Calculated properties

At the DFT-PBE level, copper indium oxide (CuInO2) [P3m1, No. 156] shows an enthalpy of formation of -0.83 eV per atom.

According to DFT-r2SCAN, a neutral Li interstitial defect in ordered MgS0.25Se0.5Te0.25 [Cm, No. 8] (32 atoms per supercell, pure elements as reference) (remark: doubtful) has a defect formation enthalpy ΔH_f of 0.72 eV.

According to PBE+D3, a neutral Sb-on-As antisite in GaAl2AsSb2 [Cm, No. 8] (30 atoms per supercell, pure elements as reference) (remark: doubtful: it includes the strain energy of another functional's geometry) has a defect formation enthalpy ΔH_f of 0.61 eV.

At the DFT (LDA) level, the (0 0 1) surface plane of orthorhombic YTiO3 (7.8 Å slab) shows a mean NN distance of 1.985 angstrom, a slab thickness between the outermost nuclei of 6.763 angstrom and a min. internuclear distance of 1.836 angstrom.

According to r2SCAN+rVV10, a substitutional Fe impurity at the Pt site in VPtS4 [P-3m1, No. 164] (1 out of 4) has a density of electronic states g(E) within roughly 0.4 eV on either side of the Fermi level of 0.468 states/eV per atom, a spin polarization P close to the Fermi level of 44.21 %, a total magnetic moment per cell of 5.986 μB and a maximum spin magnetic moment on a single atom of 1.934 μB.

According to WC, the (0 0 1) surface plane of rock salt tin arsenide [Fm-3m, No. 225] (14.3 Å slab) (remark: doubtful) has a density of electronic states g(E) within roughly 0.2 eV on either side of the Fermi level of 0.406 states/eV per atom.

At the HSE06@PBE level, the (11-20) surface plane of AlBN2 [P3m1, No. 156] (8.6 Å slab) shows a theoretical direct band gap of 3.912 eV.

At the DFT-PBE level, the (1 1 0) surface plane of fluorite-type Al2Cu [Fm-3m, No. 225] (12.2 Å slab) (remark: doubtful: it includes the strain energy of another functional's geometry) shows a surface energy of 1.25 J m-2.

According to DFT-PBEsol, the (0 1 0) surface plane of HfIn [Pnma, No. 62] (4.1 Å slab) (remark: doubtful) has a work function of 4.05 eV.

At the DFT-PBE level, luzonite-type In0.25Ga0.75N shows a cell volume per atom of 12.8 Å^3/atom.

According to DFT-PBE, Ni3AgAl6 [P-3m1] has an enthalpy of formation of -0.44 eV per atom.

According to DFT-PBEsol, a substitutional Ge impurity at the Bi site (site 2 of 3) in a sheet of In2SbBi (1 out of 6) (remark: doubtful) has a work function of 4.74 eV.

According to DFT-PBE, Mg3Pt2Al [Fd-3m] (remark: doubtful: it includes the strain energy of another functional's geometry) has an enthalpy of formation of -0.77 eV per atom.

According to DFT-PBEsol, the (0 1 0) surface plane of TiIrSi [Pnma, No. 62] (3.8 Å slab) has a density of electronic states g(E) within roughly 0.2 eV on either side of the Fermi level of 0.908 states/eV per atom.

As measured, CsPbBr3 (orthorhombic, Pnma) has a density of 4.87 g/cm³ (300 K). According to DFT (LDA), cesium lead bromide (CsPbBr3) [I4/mcm, No. 140] has a lattice parameter a of 7.931 angstrom, a lattice constant c of 11.76 angstrom, a ρ of 5.206 g/cc, a mean NN distance of 3.050 angstrom and a min. internuclear distance of 2.917 angstrom.

According to DFT-PBEsol, the (110) surface of TaRe2 [I4/mmm] (8.9 Å film) has a work function of 4.83 eV.

At the MS2 level, Co2PtNiSi4 [Pm, No. 6] shows a density of electronic states g(E) within roughly 0.4 eV on either side of the Fermi level of 0.216 states/eV per atom.

According to DFT-r2SCAN, the (101) surface of Zr2Al [I4/mcm] (4.2 Å film) has a work function of 3.74 eV.

According to DFT-PBE, a substitutional Bi impurity at the Si site in wurtzite silicon carbide (1 out of 18) has a lattice parameter a of 3.136 angstrom, a lattice constant c of 5.139 angstrom, an average nearest-neighbor distance at the 4-coordinate dopant site of 2.238 angstrom and a lattice volume change on a per-atom basis of 4.199 %.

According to DFT-PBE, a neutral vacant Hf site in anatase hafnium oxide (simulation box of 30 atoms) has a total magnetic moment per cell of 4 μB and a maximum spin magnetic moment on a single atom of 0.738 μB.

When BaS (cubic, Fm-3m) is measured, the electron affinity is 0.84 eV (800 K). At the DFT (LDA) level, the (1 1 0) surface plane of rock salt barium sulfide (13.3 Å slab) shows an E_vac − E_CBM of 2.41 eV.

According to rev-vdW-DF2, a substitutional Bi impurity at the Se site (next to 4 Zn) in CdZn2Se3 [P3m1, No. 156] (1 out of 12) (remark: doubtful: the moment doesn't fit the electron count, so bands are partly filled on this k-mesh) has a total magnetic moment per cell of 0.554 μB and a maximum spin magnetic moment on a single atom of 0.151 μB.

At the DFT-r2SCAN level, S substituting for Br in InOBr [Pmmn] (25% S) shows a theoretical largest eigenvalue gap in the neighborhood of the Fermi level of 1.302 eV and a theoretical gap between the highest occupied and lowest unoccupied levels of 0.862 eV.

According to optB88-vdW, Al3As2P [Cc, No. 9] (remark: doubtful: it includes the strain energy of another functional's geometry) has an enthalpy of formation of -0.66 eV per atom.

Measurements on MgSiO3 (phase not stated) find a formation enthalpy of -1548 kJ/mol (298 K). At the MACE-MPA-0 (machine-learned potential) level, high-temperature clinoenstatite (magnesium metasilicate) shows an enthalpy of formation of -2.97 eV per atom.

At the PBE+D3(BJ) level, a substitutional As impurity at the S site (next to 2 Mo and 1 Sn) in SnMoS4 [Pmmn, No. 59] (1 out of 16) shows a substitutional energy of 1.18 eV.

As measured, bulk Si (diamond structure, Fd-3m) has a band gap of 1.12 eV. According to DFT-HSE06, the (0 0 1) surface plane of diamond cubic silicon (9.5 Å slab, dangling bonds saturated with H) has a theoretical electronic band gap of 1.98 eV.

According to PBE+D3, Sb2SeSI2 [Pmc21, No. 26] has an enthalpy of formation of -0.56 eV per atom.

According to DFT-PBEsol, Zn substituting for Co in FeCoNi [P3m1] (25% Zn) has a density of electronic states g(E) within roughly 0.4 eV on either side of the Fermi level of 1.177 states/eV per atom, a spin polarization P close to the Fermi level of -47.94 %, a total magnetic moment per cell of 16.49 μB and a maximum spin magnetic moment on a single atom of 2.354 μB.

According to DFT-PBE, MnFe3Co4B4 [Amm2, No. 38] (remark: doubtful: it includes the strain energy of another functional's geometry) has an enthalpy of formation of -0.28 eV per atom.

At the DFT-r2SCAN level, the (110) surface of Fe3Co2Pt [P4/mmm] (3.9 Å film) shows a work function of 4.83 eV.

At the optB88-vdW level, a substitutional Ti impurity at the Lu site in cubic lutetium dihydride (1 out of 8) shows a density of electronic states g(E) within roughly 0.4 eV on either side of the Fermi level of 0.222 states/eV per atom.